* TaHfSi (space group #46): PET-OMat-S (machine-learned potential) formation energy from the elements -0.62 eV atom⁻¹
* PdB₃ (space group #187): r2SCAN meta-GGA in-plane ρλ product 11.85 10⁻¹⁶ Ω m², ρλ product along [001] 5.914 10⁻¹⁶ Ω m²
* InScYN₃ (space group #44), -1.5% (001) biaxial strain: RS-DDH calculated E_gap 1.92 eV
* LiSr2AuO4 (space group P4/mmm): r2SCAN meta-GGA calculated Eg^dir 1.712 eV
* ZnGeO₃ (space group #38), +2.4% [010] uniaxial strain: DFT-LDA calculated Eg^dir 1.395 eV
* CuSc₆P₂ (space group #189): DFT-LDA net magnetization 0.00 μB per atom
* AuNi₂MgN (space group #123): PET-OMat-S (machine-learned potential) bulk modulus 147 GPa
* CuPt-ordered Ga₀.₅Al₀.₅As (space group #160), under an applied pressure of 2 GPa: WC volume per atom 22.5 Å3/atom